HSE06 predicts that GdSiO in C2/m, monoclinic (uniaxial strain ε = +1% along [11-20]) has a largest spin moment on one atom of 6.934 μB, an energy relative to the unstrained cell of 0.934 meV/atom and a uniaxial stress, positive in tension of 1.680 GPa.

PBEsol gives Cd2Ta2O7 in Fd-3m a formation energy of -2.28 eV per atom.